SiBr2Cl(ads) → SiBr2(ads) + Cl(ads) on Si-terminated Mo5Si3(110) by rev-vdW-DF2 (remark: this method missed its lab check; further bonds break past the saddle) → activation barrier from the adsorbed reactant 0.20 eV
reaction BC* → B* + C* on Ni-terminated δ-Ni2Si(100) (axes b < a < c) by optB88-vdW//rev-vdW-DF2 (remark: the same calculation in rev-vdW-DF2 missed its lab check) → activation barrier from the adsorbed reactant 1.39 eV
CH2CNH(ads) → CH2CN(ads) + H(ads) on Si-terminated TaSi2(10-12) by optB88-vdW//rev-vdW-DF2 (remark: the same calculation in rev-vdW-DF2 missed its lab check) → activation barrier from the adsorbed reactant 1.24 eV, energy of the transition state relative to the gas-phase reactant -1.17 eV
the reaction Rh(acac)(CO)2* → Rh(CH3C(O)CHC(CH2)O)(CO)2* + H* on Rh(111) precovered with 5.1 H per nm², 1.57 nm² cell, acac: acetylacetonate by rev-vdW-DF2 (remark: this method missed its lab check on clean surfaces' barriers) → activation barrier from the adsorbed reactant 0.35 eV, energy of the transition state relative to the gas-phase reactant -2.82 eV, energy of the transition state less that on the clean surface, both relative to the gas 0.11 eV